* Ti2Co (I4/mmm), +1.2% uniaxial strain along [110]: PBEsol length of lattice vector a 2.965 Å, c 9.416 Å, density 6.204 g/cm^3, avg. NN distance rNN 2.545 Å, distance from titanium to the closest atom in its first coordination shell 2.545 Å, maximum first-shell Ti–neighbour separation r_max 3.242 Å
* Nb2Sn3SSe9 (P3m1): r2SCAN+rVV10 length of lattice vector a 3.690 Å, c 30.90 Å, density 5.855 g/cm^3, avg. NN distance rNN 2.651 Å, distance from niobium to the closest atom in its first coordination shell 2.640 Å, maximum first-shell Nb–neighbour separation r_max 2.641 Å